Simulation summary

Calculations on a Ni interstitial ($\mathrm{Ni_{i}}$) in zincite (ZnO) (charge state +2, 2 unpaired electrons, free-carrier scattering neglected, defect concentration 1 × 10²⁰ cm⁻³, T = 300 K, RTA) with r2SCAN + T-matrix and Boltzmann transport (remark: this method missed its lab check on dopants that give free carriers; the defect's scattering is probably a little low; leaves out scattering by the defect's spin or reorientation) yield a frequency below which phonons carry 50% of the heat of 1.7 THz and a Λ$_{ph}$ at 50% cumulative κ$_{ph}$ of 140 nm.

Calculations on a P interstitial ($\mathrm{P_{i}}$) in c-BAs (charge state +1, free-carrier scattering neglected, defect concentration 1 × 10²⁰ cm⁻³, T = 300 K, RTA) with HSE06 (partly with r2SCAN force constants) + T-matrix and Boltzmann transport (remark: the same calculation in r2SCAN missed its lab check on dopants that give free carriers; from a small supercell, whose images affect the defect strongly) yield a frequency below which phonons carry 50% of the heat of 4.5 THz and a Λ$_{ph}$ at 50% cumulative κ$_{ph}$ of 96 nm.